In3P4Tl(110) (#215) | r²SCAN+rVV10 | surface energy: 0.79 J/m2